First-principles data

r2SCAN run on Zn3MoN4 (space group Pmn21) finished: theoretical E_gap = 2.5 eV
r2SCAN run on cubic intermetallic Ti2Co (space group Fd-3m) finished: maximum magnetic moment on an individual atom = 0.83 μ_B, saturation magnetic polarisation J_s = 0.00 T, absolute DOS spin polarization at E_F = 0.00 %, energy of the lowest non-ferromagnetic order relative to the ferromagnetic state = -14 meV per magnetic atom
r2SCAN run on orthorhombic Bi2WO6 (bismuth tungsten oxide) (space group Pbcn) finished: m_h* along the heaviest direction = 4.92 m₀, energy separation between the highest and second-highest valence bands at the VBM k-point = 0.21 eV, smallest separation ΔE_min to the next band for near-edge hole states = 0.00 eV, energy separation between the VBM and the opposite-spin valence band edge = 0.00 eV
r2SCAN run on hP6-WB2 finished: formation energy per atom = -0.4 eV atom⁻¹
G0W0 from r2SCAN, with spin-orbit coupling where it matters, at 300 K run on Ca2In4As3P (space group P3m1), start: r²SCAN, carriers: holes finished: G0W0 hole density-of-states effective mass = 0.36 m₀
strained cells' stresses (r2SCAN) run on La3Cu3Sb4 (space group I-43d) finished: input longitudinal modulus for the AMSET calculation = 129 GPa
a thermal average over PBEsol's bands (fitted to HSE06's, with spin-orbit coupling) run on trigonal MgBe4Te4S (space group P3m1), carriers: holes finished: conductivity effective mass of holes from the HSE06 band structure = 0.397 m₀
r2SCAN+rVV10 run on orthorhombic Bi2O2(TeO3) (space group Aem2), (100) face finished: surface energy per unit area = 0.3 J/m^2
PBEsol against the same mixture relaxed again run on orthorhombic Co2GaAs (cobalt gallium arsenide) (space group Pmm2), compare: mixture finished: ΔE vs. competing-phase mixture (PBEsol) = -132 meV/atom
r2SCAN run on rhombohedral Mg3Hf5N8 (magnesium hafnium nitride) (space group R-3m) finished: optical transmission window width above the lowest-energy plasmon = 1.27 eV, bandwidth of hyperbolic dispersion = 0.00 eV, chroma C* = 31, lightness in CIE L*a*b* colour space = 30, redness (a*) = 19, yellowness (b*) = -25
r2SCAN run on monoclinic Sr2Hf3O8 (strontium hafnium oxide) (space group C2/m), (31-1) face finished: surface energy per unit area = 0.9 J/m^2
linear response in r2SCAN run on Tm3Os (space group Pnma) finished: e-ph coupling parameter λ from the r²SCAN meta-GGA = 0.41
r2SCAN run on Sr3LaTiNb3O12 (space group R-3m), (13-41) surface finished: surface energy per unit area = 1.3 J/m^2
r2SCAN run on Ba2BiHgO6 (space group Fm-3m) finished: transport spin polarization (negative if minority spins dominate) = 0.00 %, ω_p,min over all directions = 3.39 eV, plasma frequency maximized over polarization directions = 3.39 eV, ρλ figure of merit = 25.3 10⁻¹⁶ Ω m², ρ × λ (best axis) = 25.3 10⁻¹⁶ Ω m², ρλ along the worst axis = 25.3 10⁻¹⁶ Ω m²
r2SCAN run on Sr3CaO4 (space group Pm-3m) finished: ε_∞ (r2SCAN) = 3.53
phonons alone in r2SCAN, at 300 K run on orthorhombic intermetallic DyAuAl (space group Pnma) finished: electron mean free path λ at 300 K (r2SCAN) = 5.2 nm